DFT results

Crystal; Symmetry; Case; Method; Remark; Result; measured
ScPtBi; F-43m; -; DFT (r2SCAN); -; cell volume per atom 22.8 Å³/atom; -
Cd2Ga2Se5; P21, monoclinic; -; hybrid DFT (HSE06); -; theoretical bandgap 2.21 eV; -
Na2NbH6; I4/mmm, tetragonal; -; DFT (r2SCAN); -; cell volume per atom 11.3 Å³/atom; -
Cu2Sn; P63/mmc, hexagonal; -; DFT (r2SCAN); -; "D_calc 8.70 g/cc; atomization energy per atom 3.47 eV/atom; D(EF) 0.282 per eV per atom"; -
Fe2Ir3; R-3m, rhombohedral; -; PBEsol+DMFT at 600 K with a fixed double counting, paramagnetic; -; "DMFT-calculated electronic gap of the paramagnet 0.0 eV; mass renormalisation factor within DMFT 3.20; Sommerfeld parameter γ per f.u. in dynamical mean-field theory (DMFT) 56.5 mJ/(mol K²); largest instantaneous local magnetic moment along one axis from DMFT 2.46 μB; long-time local moment from DMFT 1.90 μB"; -
epsilon-titanium hydride; I4/mmm, tetragonal; -; the RPA on formation and cohesion (on r²SCAN's orbitals); from hcp Ti; formation energy in the random phase approximation -0.45 eV/atom; formation enthalpy -144.3 kJ/mol (298.15 K)
CsSc(SeO4)2; P-3, trigonal; -; AFQMC on cohesion (against r²SCAN+rVV10); -; auxiliary-field quantum Monte Carlo correction to the cohesive energy -0.11 eV/atom; -
NbRh4Pt4; I4/mmm, tetragonal; -; DFT (r2SCAN); -; "shear modulus 130 GPa; E-modulus 335 GPa"; -
CePdPtGe2; P4/nmm, tetragonal; (100) facet; DFT (r2SCAN); -; γ_surf 1.21 J/m²; -
C6ON4; P21/c, monoclinic; -; r²SCAN+D4; -; "shear modulus 4 GPa; E-modulus 11 GPa"; -
Sr3Ni4In4; I-43m, cubic; temperature: 300; DFT (r2SCAN); -; fractional four-phonon contribution to the inverse lifetime of heat-carrying phonons at room temperature from Boltzmann transport theory at the r2SCAN level 6.5 %; -
OsSbTe; P21/c; -; an optimally tuned hybrid (PBE-based); -; "tuned SR EXX fraction 4.6 %; Wannier function spread (tuning orbital) 2.69 Å²"; -